Computed values

Compound; Functional; Longest distance from Be to its first shell of neighbours [Å]
α-beryllium chloride; r2SCAN+D3(BJ); 2.026